{"compound": "Ta3 W5", "space_group": "Pmm2, no. 25", "method": "r²SCAN", "room-temperature resistivity [uOhm cm]": 43.0}
{"compound": "Ge1 Sn1 Zr4", "space_group": "Imma, no. 74", "method": "GAM", "volume per atom [A^3/atom]": 21.6}